Computed values

At the r2SCAN+rVV10 level, Pb3O2(SO3) (Cmc21) shows a conduction-band effective mass of 0.98 mₑ.

According to r2SCAN+rVV10, CsNp$_{2}$Cl$_{6}$ (C2/m) has a conduction-band effective mass of 23.00 mₑ.

At the r2SCAN+rVV10 level, RbBeScTe$_{3}$ (Cmcm) shows a conduction-band effective mass of 0.67 mₑ.

According to r2SCAN+rVV10, PaP$_{2}$S$_{6}$ (P4$_{2}$/m) has a conduction-band effective mass of 4.60 mₑ.

At the DFT-r2SCAN level, AgPtScO$_{4}$ (Imma) shows a conduction-band effective mass of 0.87 mₑ.

At the r2SCAN+rVV10 level, Cs4K2BiAs (P-6m2) shows a conduction-band effective mass of 0.19 mₑ.

At the DFT-r2SCAN level, AgCrGeS3 (Cmcm) shows a conduction-band effective mass of 1.20 mₑ.

According to r2SCAN+rVV10, C$_{32}$H$_{26}$CoF$_{6}$N$_{4}$O$_{6}$ (P$\bar{1}$) has a conduction-band effective mass of 3.90 mₑ.

At the r2SCAN+rVV10 level, Gd$_{7}$RuI$_{12}$ (R$\bar{3}$) shows a conduction-band effective mass of 30.00 mₑ.

At the DFT-r2SCAN level, LiFeN (Pnma) shows a conduction-band effective mass of 0.70 mₑ.

At the DFT-r2SCAN level, SrCPH$_{6}$I$_{3}$ (Pm) shows a conduction-band effective mass of 0.56 mₑ.

At the DFT-r2SCAN level, InSb$_{3}$(PO$_{4}$)$_{6}$ (Pc) shows a conduction-band effective mass of 0.75 mₑ.

According to DFT-r2SCAN, Pb6CdTeO10 (C2221) has a conduction-band effective mass of 0.42 mₑ.

At the DFT-r2SCAN level, triclinic samarium orthoborate shows a conduction-band effective mass of 2.80 mₑ.

At the r2SCAN+U level, O'3-sodium nickel dioxide (C2/m) shows a conduction-band effective mass of 1.70 mₑ.

According to r2SCAN+U+rVV10, Tl2NiBr5 (I4mm) has a conduction-band effective mass of 0.69 mₑ.

According to r2SCAN+rVV10, BaZnSe$_{2}$ (Pmc2$_{1}$) has a conduction-band effective mass of 0.33 mₑ.

According to r2SCAN+rVV10, K$_{2}$B$_{2}$S$_{5}$ (Pnma) has a conduction-band effective mass of 1.80 mₑ.

At the r2SCAN+rVV10 level, GdDySe$_{2}$I$_{2}$ (Pmm2) shows a conduction-band effective mass of 4.50 mₑ.

According to r2SCAN+U, CrZrTaO6 (P42nm) has a conduction-band effective mass of 1.50 mₑ.

At the r2SCAN+rVV10 level, ordered Rb$_{0.5}$Li$_{0.5}$CeS$_{2}$ (Cmcm) shows a conduction-band effective mass of 1.00 mₑ.

At the r2SCAN+U level, NaNi(SO$_{4}$)F·2H$_{2}$O (P2$_{1}$/m) shows a conduction-band effective mass of 50.00 mₑ.

According to r2SCAN+rVV10, C$_{11}$H$_{20}$N$_{2}$O (P2$_{1}$) has a conduction-band effective mass of 2.00 mₑ.

At the DFT-r2SCAN level, Ba$_{2}$Ge (Pnma) shows a conduction-band effective mass of 0.34 mₑ.

At the r2SCAN+rVV10 level, Ba$_{3}$Sc$_{2}$S$_{6}$ (I4/mmm) shows a conduction-band effective mass of 0.99 mₑ.

At the r2SCAN+rVV10 level, Rb$_{2}$Hg$_{3}$Sn$_{2}$S$_{8}$ (P2$_{1}$/c) shows a conduction-band effective mass of 0.43 mₑ.

At the r2SCAN+U level, MgMn$_{2}$Fe$_{2}$(PO$_{4}$)$_{4}$ (P1) shows a conduction-band effective mass of 8.60 mₑ.

According to DFT-r2SCAN, Ac₂Ca₃N₆Pu (C2/m, monoclinic) has a conduction-band effective mass of 6.80 mₑ.

At the DFT-r2SCAN level, Ca$_{2}$MgF$_{6}$ (P4$_{2}$/mnm) shows a conduction-band effective mass of 0.60 mₑ.

According to r2SCAN+rVV10, Cs2Mg2SnTe4 (C2/m) has a conduction-band effective mass of 0.49 mₑ.

According to r2SCAN+rVV10, Rb2LiSb (Cmcm) has a conduction-band effective mass of 0.20 mₑ.

At the r2SCAN+rVV10 level, K2YbMgBi2 (P-4m2) shows a conduction-band effective mass of 0.40 mₑ.